Zr2SiAsTe2 (P-4m2), biaxially strained by +2.25% in the (001) plane, cell otherwise fixed | rVV10 | computed band gap Eg: 0.00 eV
ZnFeSb (zinc iron antimonide) (P4/nmm), in the unit cell of CuFeSb | PBEsol+SOC | electronic density of states near the Fermi level (within about 0.2 eV): 0.918 states/eV per atom | highest spin magnetic moment among all atomic sites: 2.207 Bohr magnetons | largest single-atom μ_orb (magnitude): 0.092 Bohr magnetons
AsCl2Br (P1), under an applied pressure of 2 GPa | r²SCAN+D3(BJ) | atomic volume: 27.0 Å^3/atom
LaYO2H2 (P-4m2), 2/2 superlattice | PBEsol | orientationally averaged electronic relative permittivity εr,∞: 4.997 | long-wavelength index of refraction (isotropic average): 2.235 | refractive index difference ne − no: 0.006